baddeleyite-type hafnium oxide, Zr_Hf-Ti_Hf, charge -2, spin 1, about C1 symmetry, nucleus: O with 3 Hf at 2.09 to 2.21 Å and 1 Ti at 2.26 Å, 2.26 Å from the atom with the most spin by r2SCAN on HSE06 geometries (remark: in a test radical the isotropic part was over 25% off the all-electron value) → isotropic ¹⁷O hyperfine coupling a -0.47 MHz, axial ¹⁷O hyperfine coupling b (A∥ = a + 2b) -1.31 MHz
alpha-Al2O3 (R-3c), interstitial Mo, charge +2, spin 1, about S6 symmetry, nucleus: O with 4 Al at 1.89 to 2.13 Å and 1 Mo at 2.07 Å, 2.07 Å from the atom with the most spin, mean of 6 alike by PBEsol on HSE06 geometries → isotropic ¹⁷O hyperfine coupling a 0.89 MHz, axial ¹⁷O hyperfine coupling b (A∥ = a + 2b) -2.52 MHz, quadrupole coupling eQVzz/h of ¹⁷O 1.36 MHz, net spin on the atom (in its Voronoi cell) 0.075 electrons